DFT results

When a neutral Ca interstitial in CaPdRhGe2 (space group I-4m2) (25-atom cell) is calculated with mBEEF, the density of states within about 0.4 eV of the Fermi energy is 0.420 states/eV per atom.

We ran GW (G₀W₀@r2SCAN) on scheelite-type YVO₄ (space group I4₁/a) and found that its computed maximum gap around the Fermi energy is 5.009 eV and its computed E_gap (HOMO-LUMO) is 5.009 eV. When YVO4 (I41/amd) is measured, the band gap is 3.8 eV.

We ran HSE06 on a neutral Ti-on-Sc antisite in Sc3Ti5N8 (space group R-3m) (32-atom cell) and found that its density of states within about 0.4 eV of the Fermi energy is 0.301 states/eV per atom.

We ran PBEsol on the neutral point defect Pt_V in VRuCoPt (space group Pmmm) (32-atom cell) and found that its density of states within about 0.4 eV of the Fermi energy is 0.958 states/eV per atom.

We ran HSE06 on BaSrZnP₂ (space group Cmc2₁) and found that its computed lowest direct band-gap energy E_dir is 1.493 eV.

We ran MACE-MPA-0+D3(BJ) (machine-learned potential) on a neutral Se vacancy (site 2 of 5) in Hf4S2Se5Te (space group Pm) (48-atom cell, from the pure elements) and found that its formation energy is 3.07 eV.

We ran r2SCAN on the (100) surface of Hg5Se2Te3 (space group I-4m2) (6.8 Å film) and found that its mean nearest-neighbor separation is 2.713 Å, its height difference between the highest and lowest nuclei in the film is 5.090 Å and its min. internuclear distance is 2.636 Å.

We ran r2SCAN on the point defect Ti_Hf in HfPd₃ (space group Pm-3m) (1 in 8) (remark: doubtful: the average over energy may be far from the value at the Fermi level itself, and can even change the other way) and found that its density of states within about 0.4 eV of the Fermi energy is 0.238 states/eV per atom.

We ran LDA on Ag₂Cu₃Al₅ (space group Cm) and found that its density of states within about 0.4 eV of the Fermi energy is 0.229 states/eV per atom.

When the (1 1 0) facet of ordered Ta₂W₀.₅Mo₀.₅ (space group P4/mmm) (9.1 Å film) is calculated with N12 (remark: doubtful: it includes the strain energy of another functional's geometry), the E_surf is 2.91 J m⁻².

When the (0 1 0) facet of Sc₂HfPd₃Ge₃ (space group Amm2) (17.4 Å film) is calculated with vdW-DF3-opt2, the workfunction is 3.79 eV.

We ran BEEF-vdW on the (010) surface of LaCoC2 (space group Amm2) (11.3 Å film) and found that its density of states within about 0.2 eV of the Fermi energy is 0.310 states/eV per atom.

When NbWMo2 (space group Immm) is calculated with HSE06 (remark: doubtful: it includes the strain energy of another functional's geometry), the formation energy from the elements is -0.07 eV/atom.

When the (010) surface of Sc2SbBi (space group Pbcm) (3.6 Å film) is calculated with r2SCAN, the E_surf is 0.73 J m⁻².

We ran HSE06 on the point defect As_N (site 2 of 3) in Y₂C₃N₆ (space group C2/m) (16.7% As) and found that its computed maximum gap around the Fermi energy is 2.111 eV and its computed E_gap (HOMO-LUMO) is 2.111 eV.

We ran rSCAN on the (11-20) facet of Pb₃Sn₂Se₂Te₃ (space group R3m) (8.8 Å film) and found that its valence band maximum below the vacuum level is 4.71 eV.